Within r2SCAN+rVV10, the reaction Ga-O + HBr → Ga-Br + H-O of one molecule with one Ga-O bond in amorphous-phase InGaZnO4 (for one 1.87 Å Ga–O bond chosen for a low-energy transition state, attacked Ga bonded to 5 O, leaving O bonded to 2 Ga and 1 Zn at 115° and 123° to that bond) (remark: this method missed its lab check on reaction energies; a learned potential made the glass; other bonds change too; the search is unsure in glasses with a metal; the molecule falls apart with no barrier; the attacked bond doesn't fully break; includes a lasting rearrangement of the glass) is found to have a Gibbs energy of reaction Δ_rG (25 °C, all partial pressures 1 bar) of 0.20 eV, a Gibbs energy of reaction Δ_rG (400 °C, all partial pressures 1 bar) of 0.82 eV and a Gibbs energy of reaction Δ_rG (900 °C, all partial pressures 1 bar) of 1.62 eV.
The reaction La-O + CH3OH → La-OCH3 + H-O of one molecule with one La-O bond in amorphous-phase La2Si2O7 (for cleavage of one typical La–O bond of length 2.64 Å, La center bound to 8 O, departing O bound to 1 Si and 3 La, angles at O of 94°, 98° and 113° to the bond) was studied in r2SCAN+rVV10 (remark: this method missed its lab check on reaction energies; a learned potential made the glass; other bonds change too; the search is unsure in glasses with a metal), where its Gibbs energy of reaction Δ_rG (25 °C, all partial pressures 1 bar) equals 2.00 eV, its Gibbs energy of reaction Δ_rG (400 °C, all partial pressures 1 bar) equals 2.77 eV and its Gibbs energy of reaction Δ_rG (900 °C, all partial pressures 1 bar) equals 3.74 eV.